Simulation summary

Cs2Al2As2S (C2/m) by WC => atomic volume 28.8 Å³ per atom
InGaAl2Sb4 (P-42m, No. 111) by DFT-PBEsol => atomic volume 30.2 Å³ per atom
NaTl4Br3I2 (C2/m, No. 12) by PET-MAD-S 1.6 (machine-learned potential) (remark: without LO-TO splitting) => highest phonon wavenumber at q = 0 (without LO–TO splitting) 173 cm-1
CdZnSeTe (I2_12_12_1, No. 24), pressure: 2 GPa by Stillinger-Weber (force field) (remark: without LO-TO splitting) => highest phonon wavenumber at q = 0 (without LO–TO splitting) 310 cm-1
Al2InP3 (P6_322, No. 182) by GFN1-xTB (tight binding) => atomic volume 18.6 Å³ per atom
SrLaAu2Sb2 (P-3m1) by DFT-PBEsol => intrinsic resistivity at 300 K 97.9 micro-ohm cm
K2AuAgS2 (C2/m, No. 12) by WC => conduction-band effective mass 0.35 m₀
Sc2InAl2N5 (R-3m, No. 166), pressure: 12 GPa by TASK => calculated smallest valence-to-conduction band gap at the same k-point 2.514 eV
B2CS (I-42d, No. 122) by DFT-PBEsol => B_0 222 GPa
AlNb2Mo3 (Cmmm, No. 65) by MACE-MPA-0 (machine-learned potential) => atomic volume 16.4 Å³ per atom
LaAg2GeSi (I4mm, No. 107), +1.2% isotropic strain within the (001) plane by SevenNet-0 (machine-learned potential) => energy relative to the unstrained structure 1.643 meV/atom, ⟨σ_∥⟩ (tension positive) 1.034 GPa
Nb2ZnCl6 (C2/m), on the lattice of Nb2CdCl6 by r2SCAN+D3(BJ) (remark: without LO-TO splitting) => highest phonon wavenumber at q = 0 (without LO–TO splitting) 343 cm-1
hexagonal close-packed argon, pressure: 8 GPa by PBEsol+D3(BJ) (remark: without LO-TO splitting) => highest phonon wavenumber at q = 0 (without LO–TO splitting) 212 cm-1
Sc2CH2 (P-3m1, No. 164) by DFT-PBEsol => atomic volume 10.5 Å³ per atom
In3GaP2Sb2 (Pmm2) by HISS+SOC => conduction-band effective mass 0.07 m₀
Mo2CSi (P6_3/mmc, No. 194), with the lattice vectors of Ti2CSi by HSE12 (remark: without LO-TO splitting) => highest phonon wavenumber at q = 0 (without LO–TO splitting) 617 cm-1